Simulation summary

DFT-LDA predicts that Al2 O1 Y4 (I4/mmm, tetragonal) has a volume of 22.6 Å³ per atom.